First-principles data

Compound & Symmetry & System & Method & Remark & Result \\
\hline
orthorhombic NaH$_3$O$_2$ & Pbca & point defect $\mathrm{V_{O}}$[0] (3-fold site), pure-element reservoirs, 48-atom supercell & HSE06+D3(BJ) & doubtful: it includes the strain energy of another functional's geometry & defect formation energy 3.9 eV \\
tetragonal UCuAs$_2$ & P4/nmm & point defect $\mathrm{Li_{Cu}}$, 1 out of 8 & DFT-PBEsol & - & density of states N(E) averaged over approximately E$_F$ ± 0.4 eV 1.526 states/eV per atom; spin polarization around the Fermi energy 76.21 %; net μ$_{spin}$ per cell 17.59 μB; largest atomic spin magnetic moment 1.919 μB \\
orthorhombic ordered InSe$_{0.75}$S$_{0.25}$ & Pmm2 & point defect $\mathrm{Ge_{In}}$ (site 4 of 4), 1 out of 16 & RS-DDH & - & theoretical HOMO-LUMO energy gap ΔE$_{HL}$ 0.000 eV \\
orthorhombic Sr$_2$AuAg$_3$Al$_4$ & C222 & point defect $\mathrm{Si_{Al}}$ (site 2 of 3), 1 out of 12 & optB88-vdW & doubtful: it includes the strain energy of another functional's geometry & substitutional energy 0.5 eV \\